Calculated properties

Formula; Symmetry; Case; Functional; Minimum anti-site pair energy [eV]
CuV2Te4; C2/m; elements: metals; r²SCAN+rVV10; 0.38
Sc2 Sn1 Te4; C2/m, no. 12; -; DFT-r2SCAN; 0.56